Formula & System & Method & Remark & Result \\
\hline
the reaction CH3NCH2* → CH3NCH* + H* on Cu(111) & - & RPBE//rev-vdW-DF2 & not checked against measurements & reaction energy (each species adsorbed separately) 0.57 eV \\
fluorinated rutile SnO2(110), with 9.3 F per nm² & reaction Sn* + 4 F* + Al(CH3)3(g) → Sn vacancy + SnF3(CH3)(g) + AlF(CH3)2(g) at a top Sn atom (originally bonded to 5 O and 1 F), 1.29 nm² cell & RPBE//r2SCAN+rVV10 & r2SCAN+rVV10 missed its lab check on which materials etch; sensitive to the slab's thickness & overall reaction energy per atom removed 0.87 eV \\